Calculated properties

rhombohedral titanium(IV) sulfide (TiS2) [R-3m], sulfur monovacancy; a hydrogen-like model (on r2SCAN+rVV10's band mass) (remark: a hydrogen-like estimate); distance of the anion vacancy's deepest level from a band edge, by HSE06 0.02 eV; defect's donor level by HSE06, below the conduction-band bottom 0.00 eV